Computed values

HSE06 gives a K_La center in tetragonal MgLa2Rh3Ge4 (magnesium lanthanum rhodium germanide) (P-4m2) (1-in-8 replacement) a density of states within about 0.4 eV of the Fermi level of 0.482 states/eV per atom.
HSE06 predicts that monoclinic ordered Ga2Se0.5S0.5Te2 (Cm) has a hole mass (harmonic mean over directions) of 0.446 m_e and an energy of mixing from Ga2SeTe2 and Ga2STe2 in the Imm2 structure of 0.499 meV/atom.
r2SCAN+SOC gives tetragonal ordered TaW0.5Mo1.5N2(110) surface (P4mm) (4.2 Å thick layer) a work function of 3.45 eV.
r2SCAN predicts that the (001) surface of Ba8Ca (I4/mmm) (9.4 Å film) has a mean distance to the nearest neighbour of 4.302 Å, a distance between the film's outermost nuclei of 6.737 Å and a shortest distance between two atoms of 4.219 Å.
r2SCAN+rVV10 gives tetragonal intermetallic ScHfCoZn(110) surface (P4mm) (6.7 Å thick layer) a work function of 4.04 eV.
r2SCAN gives a Ga_In center (11-fold site) in orthorhombic intermetallic Y2In3 (Fdd2) (1-in-18 replacement) a lattice constant a of 10.77 Å, a lattice constant b of 15.53 Å, a lattice constant c of 6.196 Å, a mean distance from the doped site to its 11 nearest neighbours of 3.206 Å and a change in volume per atom of -1.028 %.
PBEsol predicts that cubic intermetallic ScRhCuAl(110) surface (F-43m) (13.1 Å thick layer) has a work function of 3.98 eV.
vdW-DF3-opt2 gives a sheet of Hf2ZrS2Se4 (C2/m) (2 layers) an ionization potential of 5.97 eV.
PET-OMAD-S (machine-learned potential) predicts that tetragonal intermetallic Zr3Au2In (P4/mmm) has an elastic constant C44 of 70.71 GPa, a Poisson's ratio (Hill average) of 0.336, a longitudinal speed of sound in a polycrystal of 3.967 km/s, a transverse speed of sound in a polycrystal of 1.970 km/s and an elastic Debye temperature of 243.9 K.
HSE06 gives chalcopyrite BeGeAs2(110) surface (7.6 Å thick layer) a calculated smallest direct gap of 1.611 eV.
PET-OMAD-S (machine-learned potential) predicts that the (010) facet of orthorhombic Hf2Zr2NbN5 (hafnium zirconium niobium nitride) (Imm2) (6.8 Å thick layer) has a surface energy of 1.31 J/m2.
When MnS2 (Pa-3) is measured, the ordered moment is 5 μB (for Mn, 4.2 K). rev-vdW-DF2 predicts that MnS2 (P63mc) has a density of states within about 0.2 eV of the Fermi level of 0.501 states/eV per atom, a spin polarisation near the Fermi level of -12.75 % and a largest spin moment on one atom of 2.745 μB.
PBEsol predicts that Ta3Cr (P4/mmm) has a density of states within about 0.4 eV of the Fermi level of 1.154 states/eV per atom.
r2SCAN gives a Ge_Ga center (14-fold site) in rhombohedral intermetallic Ru3PtGa4 (R-3m) (1-in-16 replacement) a substitution energy of 0.31 eV.
SCAN predicts that hexagonal intermetallic Ti6PtSn2 (P-62m) has a density of states within about 0.4 eV of the Fermi level of 0.996 states/eV per atom.
MVS gives a Pd_Co center in cubic intermetallic TiCoNiZn (F-43m) (1-in-8 replacement) (remark: doubtful) a net spin moment of the cell of 7.824 μB and a largest spin moment on one atom of 1.059 μB.
r2SCAN-L predicts that monoclinic RbGeF2Cl(010) surface (P21/m) (12.0 Å thick layer) has an electron affinity of 2.14 eV.
r2SCAN predicts that a Cd_Pd center in monoclinic intermetallic TiPdAu6 (C2/m) (1-in-4 replacement) has a substitution energy of -0.25 eV.
r2SCAN gives the (001) facet of cubic elemental rhodium (Rh) (Fm-3m) (5.7 Å thick layer) a surface energy of 2.57 J/m2.
HISS predicts that an atomically thin sheet of monoclinic ordered In0.25Ga0.75Se0.875S0.125 (Cm) (1L) has an ionization potential of 6.56 eV.
r2SCAN predicts that Sr3Lu4O9 (R3) has a formation energy of -3.53 eV/atom.
rVV10 gives a Ga_Sn center in monoclinic CaSn2Br6 (calcium tin bromide) (C2/m) (1-in-6 replacement) a substitution energy of 0.83 eV.
r2SCAN predicts that tetragonal intermetallic WPtNi2(100) surface (I-4m2) (3.6 Å thick layer) has a work function of 5.14 eV.
r2SCAN gives a Sb_Se center (site 1 of 3) in orthorhombic Ag3PSe4 (Pmn21) (1-in-16 replacement) a substitution energy of 1.15 eV.